Simulation summary

(110) surface of molybdenum with a 2×1 superstructure of oxygen in threefold hollows at half-monolayer coverage, C atom (bonded to 3 H and C; one of 2 alike) of intact adsorbed iPrOH, adsorbed at an areal density of 0.89/nm² | PBEsol ΔSCF on r2SCAN+rVV10 geometries (remark: not checked against measurements; the hole is probably overscreened in this small cell) | core-level C 1s binding-energy shift (relative to C bonded to 3 H and C in gaseous iPrOH, after adding the adsorbate-free surface's work function) -0.29 eV
product complex (PC) for the ligand exchange MoOCl3(g) + AlH3(g) → MoH(O)Cl2(g) + AlH2Cl(g), spin multiplicity 2 | ωB97M-V//ωB97X-D3(BJ) (remark: not checked against measurements) | relative enthalpy ΔH at 298 K (isolated reactants taken as zero) -211.4 kJ mol⁻¹
HfO2 (space group Pca21), Al on Hf's site next to F on O's site, in its lowest form at each charge | HSE (remark: not checked against measurements) | relaxation volume for q = -2, EF at the VBM -2.5 Å3 | Ω_rel for q = -2 with EF at the conduction-band minimum -5.3 Å3 | biaxial strain coefficient of the formation energy ((001) plane, tensile strain positive) in charge state -2, Fermi energy at the valence-band maximum -15 meV/% | strain sensitivity of the charged-state formation energy at the VBM, q = -2, uniaxial tensile stress along [100], signed per unit tensile strain 29 meV/%
amorphous indium gallium oxide with an atomic In:Ga ratio of 3:1, Ga atom (bonded to 4 O; 3.03 Å from the defect) at an O vacancy (charge +2; the missing O was bonded to 3 In and 1 Ga; nearest metals In at 2.4 Å, In at 2.4 Å, In at 2.7 Å, Ga at 3.0 Å and Ga at 3.5 Å) | LAK on r2SCAN geometries (remark: such values missed their lab check; a learned potential made the glass; includes a lasting rearrangement of the glass) | NQCC C_Q for Ga-71 17.1 MHz
rutile-phase TiO2 containing 2 Al in place of Ti and 1 vacant O site per 16 formula units, most energetically favorable configuration examined, (100) film with -1% biaxial misfit strain, symmetry Cm | r2SCAN+rVV10 (remark: not checked against measurements; the rutile cell can't hold a distortion that may lower it) | oxygen character of the valence-band-edge states 0.97 | Ti contribution to the conduction band minimum 0.95 | O contribution to the conduction band minimum 0.05
Mo/N-terminated β-Mo2N(001) with adsorbed Mo(C6H6)(NH3) | rev-vdW-DF2 (remark: close to its periodic image, so may depend on the cell's size; some starts fell apart, so it may be short-lived) | net Bader charge of the adsorbate -0.64 e | adsorbate-induced work function change, one adsorbate per 1.08 nm² -1.14 eV | highest harmonic wavenumber of the adsorbate 3426 1/cm
amorphous Ga-Zn oxide (Ga:Zn = 1:5), Ga atom (with a share of the trapped electrons; neighbours O at 1.81, 1.87 and 1.90 Å; nearest metal Zn at 2.40 Å; 4.15 Å from the defect) at interstitial H (charge -1; as a hydroxyl; nearest metals Zn at 2.2 Å, Ga at 2.3 Å, Zn at 2.5 Å, Zn at 2.6 Å and Zn at 2.7 Å) | HSE06 ΔSCF on r2SCAN geometries (remark: not checked against measurements; a learned potential made the glass; metals trap two of the electrons, and in HSE06 such forms are almost never as stable as charge +1; includes a lasting rearrangement of the glass; without the cell's charged background, about 0.2 eV higher per unit of positive charge) | Ga 2p core-level binding energy shift relative to the Ga average in the defect-free film -1.09 eV
low-density a-InGaZnO4 model with ρ = 5.24 g·cm⁻³, O atom (bonded to 3 In and 1 Zn; 3.37 Å from the defect) at an O vacancy holding one H (charge -1; as H on metal; the missing O was bonded to 2 In and 1 Zn; nearest metals In at 1.6 Å, In at 1.8 Å, Zn at 2.2 Å, Zn at 2.6 Å and In at 3.4 Å) | LAK on r2SCAN geometries (remark: such values missed their lab check; a learned potential made the glass; metals trap two of the electrons, and in HSE06 such forms are almost never as stable as charge +1; the sign means little, as η is near 1) | ¹⁷O quadrupole coupling C_Q (eQV_zz/h) -3.28 MHz